Simulation summary

Task: estimate the PBEsol+D3(BJ) result for monoclinic Ca₃SnPb₂Hg₃O₆Cl₆ in Cm, monoclinic (remark: doubtful: it includes the strain energy of another functional's geometry).
Answer: mixing energy relative to CaPbHgO₂Cl₂ and CaSnHgO₂Cl₂ in the Cm structure -3.066 meV atom⁻¹